DFT results

PBE with spin-orbit coupling, by independent particles and with the shift to HSE06's gap, where absorption reaches 1 per μm run on Cs2BiReO6 [R3m], gap: HSE06, wavelength: 589, thickness: 500 (remark: by direct transitions alone, 0.12 eV above the indirect gap) finished: photon energy at which absorption reaches 1 per μm with spin-orbit coupling = 3.89 eV
PBE with spin-orbit coupling, by independent particles and with the shift to HSE06's gap, where absorption reaches 1 per μm run on chalcopyrite InGaP2 [I-42d], gap: HSE06, wavelength: 1550, thickness: 500 finished: photon energy at which absorption reaches 1 per μm with spin-orbit coupling = 2.07 eV
r²SCAN with spin-orbit coupling, by independent particles and with the shift to HSE06's gap, where absorption reaches 1 per μm run on Sr2AgPI2 [P63/mmc], gap: HSE06, wavelength: 589, thickness: 500 finished: photon energy at which absorption reaches 1 per μm with spin-orbit coupling = 1.69 eV
r²SCAN with spin-orbit coupling, by independent particles and with the shift to HSE06's gap, where absorption reaches 1 per μm run on CsYCdSe3 [Cmcm], gap: HSE06, wavelength: 589, thickness: 500 finished: photon energy at which absorption reaches 1 per μm with spin-orbit coupling = 3.10 eV
PBE with spin-orbit coupling, by independent particles and with the shift to HSE06's gap, where absorption reaches 1 per μm run on In3PS2 [P3m1, no. 156], gap: HSE06, wavelength: 589, thickness: 500 finished: photon energy at which absorption reaches 1 per μm with spin-orbit coupling = 1.15 eV
r²SCAN with spin-orbit coupling, by independent particles and with the shift to r²SCAN+rVV10's gap, where absorption reaches 1 per μm run on Cu3K3P2 [Cmcm, no. 63], gap: own, wavelength: 589, thickness: 500 (remark: by direct transitions alone, 0.17 eV above the indirect gap) finished: photon energy at which absorption reaches 1 per μm with spin-orbit coupling = 0.95 eV
r²SCAN with spin-orbit coupling, by independent particles and with the shift to HSE06's gap, where absorption reaches 1 per μm run on SnSr3Te4 [I4/mmm, no. 139], gap: HSE06, wavelength: 589, thickness: 500 finished: photon energy at which absorption reaches 1 per μm with spin-orbit coupling = 1.25 eV
r²SCAN with spin-orbit coupling, by independent particles and with the shift to HSE06's gap, where absorption reaches 1 per μm run on SeBr2Cl2 [I-42m, no. 121], gap: HSE06, wavelength: 589, thickness: 500 (remark: by direct transitions alone, 0.11 eV above the indirect gap) finished: photon energy at which absorption reaches 1 per μm with spin-orbit coupling = 3.30 eV